Simulation summary

At the r2SCAN level, orthorhombic magnesium scandium oxide Mg2ScO3 [No. 71] shows a net moment of 0.00 μB/atom.
At the r2SCAN level, orthorhombic Mg-Zr-In compound Mg2ZrIn3 [No. 65] shows a net moment of 0.00 μB/atom.
At the r2SCAN level, orthorhombic lanthanum yttriate [No. 73] shows a net moment of 0.00 μB/atom.
According to r2SCAN, orthorhombic scandium titanium nitride ScTi3N4 [No. 65] has a net moment of 0.00 μB/atom.
According to r2SCAN, monoclinic lanthanum pyrosilicate [No. 14] has a net moment of 0.00 μB/atom.
According to r2SCAN, tetragonal V-Zn compound VZn2 [No. 139] has a net moment of 0.00 μB/atom.
According to r2SCAN+rVV10, MAB phase manganese aluminium boride [No. 65] has a net moment of 0.00 μB/atom.
At the r2SCAN+rVV10 level, monoclinic lithium fluorosulfate [No. 12] shows a net moment of 0.00 μB/atom.
At the r2SCAN+rVV10 level, monoclinic nickel telluride Ni3Te2 [No. 11] shows a net moment of 0.06 μB/atom.
According to r2SCAN, cubic Ti-Mn-Fe compound TiMnFe4 [No. 216] has a net moment of 1.89 μB/atom.
According to r2SCAN, tetragonal barium hafnium titanium oxide Ba2HfTiO6 [No. 99] has a net moment of 0.00 μB/atom.
According to r2SCAN, tetragonal potassium hexafluoroniobate(V) [No. 132] has a net moment of 0.00 μB/atom.